Calculated properties

compound & space group & system & method & remark & result \\
\hline
Rb2AgCoCl6 & Fm-3m & Sn substituting for Co, 1 in 4 & DFT-PBEsol & doubtful: the moment doesn't fit the electron count, so bands are partly filled on this k-mesh & total magnetization of the cell 7.832 μB; largest atomic spin magnetic moment 2.380 μB \\
BeCd3TeSe3 & R3m & - & PET-MAD-S 1.6 (machine-learned potential) & - & compression modulus 50 GPa \\
K2MgH4 & No. 139 & - & DFT-HSE06 & - & calculated minimum direct energy gap 4.932 eV \\
SrCu2SiS4(100) surface & No. 121 & slab thickness = 6.1 Å & DFT-HSE06 & - & electron affinity (EA) 3.2 eV \\
Hf2TaAu & P4/mmm & neutral Ta vacancy, 32-atom cell & DFT-PBEsol & doubtful: it relaxed to a cell whose proportions differ from the given one's by over 8% & density of states within about 0.4 eV of the Fermi energy 0.964 states/eV per atom \\
ScSi2NbO8 & I-4 & Ga substituting for Si (site 2 of 2), 1 in 4 & DD-RSH-CAM & - & calculated ε(lowest unoccupied) − ε(highest occupied) 0.000 eV; total magnetization of the cell 1 μB; largest atomic spin magnetic moment 0.304 μB \\
PtPdSe4 & No. 12 & ultrathin sheet, layer number N = 1 & rVV10 & - & cleavage energy 0.6 J/m2 \\
Mg7ReP4N12 & No. 1 & close dopant pair & DFT-PBEsol & - & E(pair) − E(isolated defects) -2.509 eV \\
fluorite NpO2 & - & - & DFT-r2SCAN & - & largest atomic spin magnetic moment 2.694 μB \\
LuAlO3(001) surface & No. 62 & slab thickness = 10.2 Å & DFT-r2SCAN & - & surface energy σ 1.9 J/m2 \\
CoNi5Cu4(110) surface & No. 123 & slab thickness = 5.2 Å & DFT-r2SCAN & - & surface energy σ 2.2 J/m2 \\
CsNbCl6 & R-3m & Ti substituting for Nb, 1 in 4 & DFT-r2SCAN & - & total magnetization of the cell 1 μB; largest atomic spin magnetic moment 0.123 μB \\
Cu2TeSe3 & No. 9 & - & DFT-PBEsol & without LO-TO splitting & ω_max(Γ) 211 cm-1 \\
MoRh3Zn2 & No. 123 & - & DFT-r2SCAN & - & lattice parameter a 2.846 Å; unit-cell parameter c 10.16 Å; crystallographic density Dx 10.81 g/cm3; average nearest-neighbor distance 2.610 Å; minimum atomic pair distance r_min 2.575 Å \\
LaPtSi2 & No. 63 & - & r²SCAN+SOC & - & ΔHf -1.1 eV/atom \\
V2CdCl6 & No. 12 & ultrathin sheet, 2L & DFT-r2SCAN & not the ground state & net spin moment 0.7 μB per atom \\
Bi2InS4I(010) surface & No. 12 & slab thickness = 3.9 Å & MACE-MPA-0 (machine-learned potential) & - & surface energy σ 0.1 J/m2 \\
WAl & Fd-3m & (111) surface, 10.8 Å film & DFT (LDA) & doubtful: it includes the strain energy of another functional's geometry & surface energy σ 2.3 J/m2 \\
BaZn2AlGe(100) surface & No. 107 & slab thickness = 11.1 Å & DFT-r2SCAN & - & surface energy σ 0.8 J/m2 \\
gupeiite (Fe3Si) & - & Si-site Sb (SbSi), 1-in-8 replacement & DFT-PBEsol & - & lattice parameter a 5.576 Å; mean dopant-site bond length (CN = 8) 2.496 Å; relative change in mean atomic volume 2.663 % \\
Al2BAs3 & - & (010) slab, approximately 11 Å thick, indexed in the ordered unit cell, with P on the outermost As sites & DFT-PBEsol & - & ionisation energy 4.7 eV \\
HfLi4Hg & No. 12 & - & DFT-HSE06 & - & mean atomic volume 19 Å³/atom \\
MoO2Cl2 & No. 9 & - & HISS & doubtful & me* 1.19 m_0 \\
Cs2CaZn2Se2S2 & C2/m & - & DFT-HSE06 & - & mean atomic volume 29 Å³/atom \\
Hf2N & No. 58 & - & DFT-PBEsol & - & mean atomic volume 15 Å³/atom \\
HfTiNbN3(11-20) surface & No. 156 & slab thickness = 9.3 Å & DFT-HSE06 & - & density of states within about 0.2 eV of the Fermi energy 0.314 states/eV per atom \\
Nb2Cu3Al(10-10) surface & No. 194 & slab thickness = 4.3 Å & r²SCAN+D3(BJ) & doubtful: it includes the strain energy of another functional's geometry & surface energy σ 2.6 J/m2 \\
Ru2IrCuAl2 & P4/mmm & Au substituting for Ru, 1 in 8 & DFT-r2SCAN & doubtful & substitution energy E_sub -0.3 eV \\
CsRb4F5(010) surface & No. 12 & slab thickness = 6.0 Å & DFT (LDA) & - & ionisation energy 4.8 eV \\
CsScS2(11-20) surface & No. 160 & slab thickness = 9.6 Å & DFT-r2SCAN & - & electron affinity (EA) 1.9 eV \\
Ti12AgIn3 & No. 123 & In-site Pb (PbIn) (site 2 of 2), 1-in-6 replacement & SOGGA11 & doubtful: it includes the strain energy of another functional's geometry & substitution energy E_sub -0.1 eV \\
Sc3Ru2Ni & No. 123 & neutral H interstitial (H(i)), 24-site supercell, all Δμ = 0 relative to the elemental phases & PET-OMat-S (machine-learned potential) & - & formation energy -0.5 eV \\